Computed values

PbCdIn2I6 (R3) was studied in r2SCAN+rVV10, where its average Bader charge of Pb equals 1.01 e, its average Bader charge of Cd equals 0.91 e, its average Bader charge of In equals 0.66 e and its average Bader charge of I equals -0.54 e.
MgAuZn2 (Cmcm) was studied in DFT-r2SCAN, where its average Bader charge of Mg equals 1.59 e, its average Bader charge of Au equals -1.64 e and its average Bader charge of Zn equals 0.02 e.
Within r2SCAN+rVV10, CH3Cl (Cmc21) is found to have an average Bader charge of C of 0.06 e, an average Bader charge of H of 0.09 e and an average Bader charge of Cl of -0.32 e.
Within DFT-r2SCAN, MgWRh2 (P4/mmm) is found to have an average Bader charge of Mg of 1.57 e, an average Bader charge of W of 0.85 e and an average Bader charge of Rh of -1.21 e.